Crystal, Symmetry, Case, Method, Remark, Result
orthorhombic HfCr2N, No. 71, -, GGA-PBEsol, doubtful, formation energy -0.43 eV/atom
monoclinic C7H8S, No. 4, under biaxial strain of +1.2% in the (010) plane, r2SCAN+D3(BJ), -, first-shell H bond distance (max.) 1.349 Å; strain along the (010) plane normal -1.447 %
monoclinic C5H5F3GaN, No. 14, -, rVV10, -, volume 10.5 Å³ per atom
Ti2SnSe6, P-31m, at 0.5 GPa, LDA, -, electronic DOS in a window of about ±0.2 eV centered on the Fermi energy 0.386 states/eV per atom